| compound | symmetry | method | plasma frequency [eV] | root-mean-square Fermi velocity [×10⁵ m/s] | product of electrical resistivity ρ and carrier mean free path λ [×10⁻¹⁶ Ω m²] | smallest principal plasma frequency [eV] | largest principal value of ω_p [eV] | resistivity–mean free path product along the best axis [×10⁻¹⁶ Ω m²] |
|---|---|---|---|---|---|---|---|---|
| HfV₆P₄ | P6̄m2 | DFT (r2SCAN) | 2.09 | 2.10 | 26.7 | 1.83 | 2.53 | 19.8 |
| ordered LaMg₀.₂₅Zn₀.₇₅ | Pmmm | DFT (r2SCAN) | 3.63 | 3.64 | 15.7 | 3.44 | 3.83 | 14.1 |
| LaScZn₂In₂ | P3m1 | DFT (r2SCAN) | 2.22 | 4.67 | 49.0 | 1.19 | 2.59 | 37.4 |
| Hf₄MoC₃N₂ | R3̄m | DFT (r2SCAN) | 3.89 | 5.59 | 19.3 | 1.87 | 4.58 | 14.0 |
| La₂MgSn | P4/mmm | DFT (r2SCAN) | 2.94 | 4.13 | 24.8 | 2.67 | 3.06 | 22.7 |
| SrIr3P2 | C2/m | DFT (r2SCAN) | 2.39 | 3.12 | 29.6 | 1.48 | 2.89 | 19.8 |
| Mg₄RuGa₅ | I4mm | DFT (r2SCAN) | 3.71 | 7.81 | 30.7 | 3.39 | 4.27 | 24.2 |
| Ca3Ni4Ga2 | C2/m | DFT (r2SCAN) | 4.00 | 4.60 | 15.2 | 2.22 | 5.67 | 8.46 |
| Li₅Au₂Tl | I4/mmm | DFT (r2SCAN) | 6.23 | 8.97 | 12.0 | 5.53 | 6.55 | 11.2 |
| Mn2FeZn | P4mm | DFT (r2SCAN) | 3.21 | 3.39 | 18.9 | 2.38 | 3.56 | 14.9 |
| Sc₂Pt₄GaSi | Amm2 | DFT (r2SCAN) | 3.61 | 5.39 | 21.7 | 2.46 | 4.92 | 12.4 |
| V5Cr4Al | P4/mmm | DFT (r2SCAN) | 3.35 | 2.63 | 13.1 | 1.05 | 4.03 | 9.12 |
| Sc₂Ti₃Si₄ | P2₁/c | DFT (r2SCAN) | 2.15 | 2.04 | 23.2 | 1.98 | 2.24 | 21.5 |
| LiCaGe | Pnma | DFT (r2SCAN) | 2.87 | 3.44 | 21.9 | 2.15 | 3.89 | 12.4 |
| MgPtIn2 | Cmcm | DFT (r2SCAN) | 5.89 | 8.91 | 13.4 | 4.70 | 6.71 | 10.8 |
| La₂PtZn₅ | Cmcm | DFT (r2SCAN) | 2.93 | 3.41 | 21.7 | 2.19 | 3.75 | 14.3 |